DFT results

gaseous NF2, name: nitrogen difluoride; ωB97M-V//ωB97X-D3(BJ); N 2p weight in the excess-electron MO of the relaxed anion 82 %; F 2p weight in the excess-electron MO of the relaxed anion 17 %; r_rms of the extra electron's orbital in the relaxed anion 1.1 Å